Calculations on LiAg in #62 with r²SCAN yield a calculated bandgap of 0.00 eV. With GGA-PBEsol, we obtain for ZrTiAs in I4/mmm a bulk resistivity at room temperature of 20.8 μΩ-cm. Calculations on RbCu3Br2Cl2 in #5 with r2SCAN+rVV10 yield a calculated bandgap of 2.04 eV. With r²SCAN, we obtain for DyPtGa in Pnma a cell volume per atom of 19.3 Å3/atom. In the lab, AgO (P21/c) shows a density of 7.44 g/cm³ (298 K). Calculations on AgO in C2/m with r²SCAN yield a density ρ of 7.72 g/cm3, an E_hull (compound itself excluded from the hull) of 23 meV atom⁻¹, an E_coh of 2.99 eV atom⁻¹ and a N(EF) of 0.20 per eV per atom. With r²SCAN, we obtain for Li3Pt3H4 in #47 an electron-phonon resistivity at room temperature along the direction of highest conductivity of 1.79 μΩ-cm, a ratio of the largest to the smallest principal resistivity of 5.36, a phonon-limited resistivity at 77 K from the Ziman formula (r2SCAN) of 0.36 μΩ-cm, a temperature coefficient of the phonon-limited resistivity at room temperature in r2SCAN of 0.53 % per K, a Drude momentum relaxation time at room temperature calculated with r²SCAN of 24.6 fs and a plasma energy ħω_p (r2SCAN) of 7.69 eV. With r²SCAN, we obtain for PaRhGa2 in #63 a lowest plasma frequency ωp along any direction of 1.38 eV, a highest Drude plasma frequency along any direction of 1.95 eV, a √⟨v_F²⟩ of 2.54 10⁵ m/s, an electron mean free path–resistivity product λρ_0 of 42.0 10⁻¹⁶ Ω m², a resistivity–mean free path product along the most favorable axis of 34.7 10⁻¹⁶ Ω m² and a ρλ along the worst axis of 59.4 10⁻¹⁶ Ω m². Calculations on NbBr5 in #12 with an independent-particle absorption spectrum (r2SCAN+D4, shifted to HSE06's gap) (remark: by direct transitions alone, 0.17 eV above the indirect gap) yield an absorption onset (α = 1 μm⁻¹) of 2.57 eV.